DFT results

KVCl6 (F-43m), +2% uniaxial strain along [111], other dimensions held; r2SCAN meta-GGA (remark: doubtful); hole effective mass m<sub>h</sub>* harmonically averaged over directions: 1.681 m_e
GaSiO<sub>3</sub> (P-31m), under +2.25% shear between [1-100] and [0001]; GGA-PBEsol; hole effective mass m<sub>h</sub>* harmonically averaged over directions: 0.575 m_e; energy relative to the unstrained structure: 0.757 meV/atom; τ<sub>shear</sub>: 0.939 GPa
SrCdS2O8 (R-3), on the lattice of SrMgS2O8; r2SCAN+rVV10 (remark: doubtful); hole effective mass m<sub>h</sub>* harmonically averaged over directions: 2.835 m_e
InBiSe<sub>2</sub> (R3m), uniaxial strain ε = +0.5% along [1-100]; rVV10; hole effective mass m<sub>h</sub>* harmonically averaged over directions: 0.130 m_e; energy relative to the unstrained structure: 0.095 meV/atom; uniaxial stress (tension positive): 0.186 GPa
TlNiAlF<sub>6</sub> (P312), +3.6% equibiaxial strain in (0001), other strain components zero; PBEsol+U; hole effective mass m<sub>h</sub>* harmonically averaged over directions: 1.317 m_e; maximum atom-resolved spin moment: 1.795 μB; energy relative to the unstrained structure: 17.09 meV/atom; average in-plane normal stress (+ tensile, − compressive): 4.665 GPa
TiPtS<sub>3</sub>Se (Pm); rev-vdW-DF2 (remark: doubtful: the gap is so narrow that the bands may be inverted); hole effective mass m<sub>h</sub>* harmonically averaged over directions: 0.644 m_e
C<sub>6</sub>H<sub>4</sub>ClBi<sub>3</sub> (P-1); r2SCAN+D3(BJ); hole effective mass m<sub>h</sub>* harmonically averaged over directions: 0.553 m_e
RbBrCl<sub>2</sub> (R-3m), ε<sub>biax</sub> = +2% in the (0001) plane; HSE06 hybrid DFT (remark: doubtful); hole effective mass m<sub>h</sub>* harmonically averaged over directions: 2.429 m_e